We ran PBEsol on a (100)-oriented surface of tetragonal Mg2Ru2P [P4/mbm, tetragonal] (12.0 Å thin film) and found that its WF is 3.63 eV. When a (110)-oriented surface of cubic NaRaIrH6 [F-43m, cubic] (8.4 Å thin film) is calculated with r2SCAN (remark: doubtful: the cells may differ in a second way, such as a distortion that only some of them made, so their differences needn't come from the stated change), the ionisation energy is 4.74 eV.